Computed values

transition-state theory on rev-vdW-DF2//r2SCAN+rVV10 (no better than guessing on published processes) run on adsorbate-free Cu(111) against model SiOCH (methylated a-SiO₂, 2.8 Si-bound CH₃ and 1.4 OH per square nanometre), initial uptake of bis(ethylcyclopentadienyl)ruthenium after the inhibitor CF3COOH (100 Pa; a layer with a one-molecule gap in each cell wherever it stays), precursor partial pressure 10 Pa (remark: this method missed its lab check on sticking probabilities; first steps on ideal surfaces, not a film's selectivity; one patch of a glass that a learned potential made; the slab may have a lower form; this approach missed its lab check on selectivity; uptake on Cu(111) is rough; uptake on SiOCH may be too high) finished: decadic logarithm of the uptake rate ratio r(Cu(111))/r(SiOCH) at 250 °C = 7.3